Simulation summary

Formula	Space group	System	lab value	Functional	Remark	Result
ordered ZnS0.5Se0.5	Cm	(100) plane strained biaxially by +1%, remaining dimensions unchanged	-	HSE06@PBE	-	computed lowest direct bandgap 2.684 eV
GaBaGeH	P3m1	-	-	r2SCAN	without LO-TO splitting	top zone-centre optical mode 1185 cm-1
Ge2SbInTe5	P3m1	-	-	r2SCAN+rVV10	-	near-Fermi-level density of states (DOS, window half-width ≈ 0.4 eV) 0.238 states/eV per atom
wurtzite magnesium selenide	-	+1.8% shear deformation between [0001] and [11-20]	unstrained MgSe (zinc blende, F-43m): band gap 4.05 eV (300 K)	HSEsol	-	computed lowest direct bandgap 3.507 eV
WCs2I6	Fm-3m	-	-	MACE-MPA-0 (machine-learned potential)	-	Hill shear modulus 2.29 GPa; E_Hill 6.09 GPa; elastic stiffness constant C11 8.29 GPa; elastic stiffness constant C12 4.66 GPa; elastic stiffness constant C44 2.69 GPa; Poisson's ratio from the Hill-averaged bulk and shear moduli 0.327
MoTaSe2Te2	P-6m2	uniaxial [1-100] strain of -2.4%	-	optB88-vdW	-	near-Fermi-level density of states (DOS, window half-width ≈ 0.2 eV) 0.575 states/eV per atom; E_strain 5.541 meV/atom; axial stress under uniaxial loading (tensile positive) -2.942 GPa
TiReS4	P-6m2	-	-	PBE+D3(BJ)	-	near-Fermi-level density of states (DOS, window half-width ≈ 0.2 eV) 0.656 states/eV per atom; DOS spin polarization near EF 31.64 %; maximum site-projected spin moment 0.253 μB
PbAu2S3	Cc	+1% strain along [010], no Poisson relaxation	-	PBE	-	avg. NN distance rNN 2.381 Å; shortest Au–neighbor distance in the first coordination shell 2.296 Å; longest Au–X distance (X = first-shell neighbor) 2.313 Å
ordered Zr0.5Ti0.5H	Pm	-	-	PBEsol	doubtful: it includes the strain energy of another functional's geometry	formation energy per atom -0.43 eV/atom
potassium aurate	Cmcm	uniaxial [001] strain of +2%	-	MACE-MPA-0 (machine-learned potential)	-	E_strain 3.448 meV/atom; axial stress under uniaxial loading (tensile positive) 2.675 GPa
L12 Ga3Sc	Pm-3m	-	-	PBE	-	bulk modulus 72 GPa
tungsten disulfide	-	free-standing 2D crystal, uniaxial strain of +3.2% in the sheet plane, transverse to the shortest primitive vector	-	HSE06@PBE	-	CBM depth below vacuum 3.81 eV
W4S5Se3	Pm	Pm order with 54% unlike pairs	-	PET-OMAD-S+D3(BJ) (machine-learned potential)	-	formation energy per atom -0.85 eV/atom
Ga2InSb3	I-4m2	(100) plane strained biaxially by +2.4%	-	r2SCAN	-	lowest optical phonon frequency at Γ (imaginary shown as negative) 44.44 cm-1
Fe2C	Pnnm	spins ferromagnetic	Fe2C (ε): saturation moment per atom 1.15 μB	PBEsol	-	net magnetization 0.99 μB per atom
MgZn4O5	Cm	-0.5% biaxial strain in the (100) plane	-	PET-OMAD-S (machine-learned potential)	-	average volume per atom 11.8 Å³/atom